DFT results

r²SCAN+rVV10 predicts that K2HgI3Br (Ama2) has a ΔE_hull of 4 meV per atom, a cohesive energy (E_coh) of 2.39 eV/atom, a ρ of 4.44 g/cc and a SOC-corrected formation energy of -1.184 eV/atom.
HSE06 predicts that LiCr2AsO6 (R3) has a calculated smallest direct band-gap energy E_g,dir of 4.29 eV.
r2SCAN gives PdSnP (P21/c) a volume-normalized absorption cross section of a small nanosphere in water (400–700 nm) of 9.8 μm²/μm³ and a volume-normalized absorption cross section of a small nanosphere in water (700–1350 nm) of 3.6 μm²/μm³.
r2SCAN predicts that BaAu3Ga2 (Cmcm) has a calculated band gap of 0.00 eV.